Simulation summary

Compound; Symmetry; System; Theory; Remark; Result
gas-phase dissociative electron attachment e⁻ + SeH(tBu) → SeH + tBu⁻; -; -; CCSD(T)//ωB97X-D3(BJ); not checked against measurements; thermochemical threshold energy at 0 K 2.59 eV
oxygen vacancy in W(110)/amorphous HfO2/W(110) capacitor stack; -; site in the amorphous HfO2 film with 4 Hf bonds, 4.1 Å from the electrode's outermost plane at interface 1, 8.8×10¹³ cm⁻²; LAK; one site in one model; number of Bader electrons that the electrode gains from the defect 0.74
O-deficient, Mg-doped monoclinic HfO2 (P21/c), 3.12% of cation sites holding Mg and 1.56% of O sites empty for charge neutrality; -; Hf31MgO63 SQS supercell, one configuration, matched to the polar phase's (001) plane at +1% biaxial strain, own lowest-energy orientation; r2SCAN+rVV10; -; "density 9.912 g/cm³; effective polar phonon frequency 336 cm-1"
La-doped wurtzite Al0.67Sc0.33N with La on 16.7% of cation sites; -; (0001) epitaxial film, -3% biaxial strain, alloy modeled by one Al24Sc16La8N48 SQS; r2SCAN+rVV10; -; "effective coordination number of Al 4.0; mean bond length of Al 1.911 Å; effective coordination number of Sc 4.0; mean bond length of Sc 2.090 Å; effective coordination number of La 4.0; mean bond length of La 2.347 Å"
rock salt ZnO with Li on 8.33% of the cation sites and In on 8.33% of the cation sites; -; stress-free, one quasi-random Zn40Li4In4O48 cell; DFT-r2SCAN; not checked against measurements; lattice constant a 4.293 Å
gas-phase dissociation ZnHEt → ZnH + C2H5; -; -; r2SCAN-D4//ωB97X-D3(BJ); not checked against measurements; bond dissociation energy at 0 K 2.61 eV
reaction Ti(N(CH3)2)4* + H* → Ti(N(CH3)2)3* + HN(CH3)2* on Al-terminated γ-TiAl(110); -; -; rev-vdW-DF2; "this method missed its lab check; a lower path, on which other bonds change too, may exist"; activation barrier from the separately adsorbed reactants 1.59 eV
CaPdCd2; Pnma, #62; r²SCAN geometry, c < a < b setting; DFT-HSE06; -; "product ρλ of resistivity and mean free path (constant mean free path, along a) 15.9 ×10⁻¹⁶ Ω m²; product ρλ of resistivity and mean free path (constant mean free path, along b) 13.7 ×10⁻¹⁶ Ω m²; product ρλ of resistivity and mean free path (constant mean free path, along c) 18.9 ×10⁻¹⁶ Ω m²; product ρλ of resistivity and mean free path (constant mean free path, from the conductivity's mean over directions) 15.9 ×10⁻¹⁶ Ω m²"
substitutional Mg at the Co site 0.7 Å below the Si-terminated CoSi2(111) surface; -; structural relaxation displaces magnesium from the site; BEEF-vdW on rescaled rev-vdW-DF2 geometries; "the same calculation in rev-vdW-DF2 missed its lab check on pure metals; the thin clean slab is slightly more stable with its upper planes slid"; substitution energy (Mg taken from solid Mg, Co returned to ferromagnetic solid Co) 1.18 eV
B-doped wurtzite AlN with B on 4.17% of cation sites; -; Al46B2N48 SQS (one configuration), (0001) film strained biaxially by 0%, homogeneous +P to -P or reverse switching through the layered hexagonal structure; DFT-PBEsol; "the same calculation in r2SCAN+rVV10 missed its lab check; real films switch at far lower fields"; "intrinsic coercive field from the path's steepest slope (forward) 34.9 MV/cm; intrinsic coercive field from the path's steepest slope (backward) 34.9 MV/cm"
gas-phase reaction GaMe2(O2CH) → GaHMe2 + CO2; -; -; ωB97M(2)//PBE0-D3(BJ); not checked against measurements; reaction enthalpy at 298 K 111.9 kJ/mol
the reaction Cu(cod)* + O* → Cu* + cyclo[CH(O)CH2CH2CHCHCH2CH2CH]* on Cu(111); -; cod: 1,5-cyclooctadiene; r2SCAN+rVV10//rev-vdW-DF2; "the same calculation in rev-vdW-DF2 missed its lab check; the saddle is only one stage's, and another may be higher; the barrier may be too low, as DFT didn't follow the whole path; DFT didn't follow the whole path"; activation barrier from the separately adsorbed reactants 1.34 eV
α-molybdenum disilicide; I4/mmm, #139; Ta on the Mo site (Ta_{Mo}); DFT-PBEsol; not checked against measurements; "lowest principal value of the elastic dipole (positive if it expands the crystal) 2.9 eV; middle principal value of the elastic dipole (positive if it expands the crystal) 2.9 eV; highest principal value of the elastic dipole (positive if it expands the crystal) 7.0 eV"
Si(100)-(2×1):H with one H bonded to each Si of every dimer; -; band of the Si-H stretch of SiH bonded to three Si (3 modes per cell) at the reacting site before the step Si-H* + Hf(NEtMe)4 → Si-Hf(NEtMe)3* + HNEtMe, 1.2 nm² surface cell; rev-vdW-DF2; -; mean length of the stretching bonds 1.505 Å
Chevrel-phase NaMo6Se8; -; at the r2SCAN equilibrium geometry; DFT-PBEsol; -; "product ρλ of resistivity and mean free path (constant mean free path, along a) 38.8 ×10⁻¹⁶ Ω m²; product ρλ of resistivity and mean free path (constant mean free path, along c) 68.7 ×10⁻¹⁶ Ω m²; product ρλ of resistivity and mean free path (constant mean free path, from the conductivity's mean over directions) 45.4 ×10⁻¹⁶ Ω m²"
amorphous InGaZnO4 with a low mass density of 4.75 g cm⁻³; -; In atom (bonded to 5 O at 2.08 to 2.31 Å), no defects, quench #4; r2SCAN with semicore states; "such values missed their lab check, which had only other elements; a learned potential made the glass"; quadrupole coupling C_Q of ¹¹⁵In 321 MHz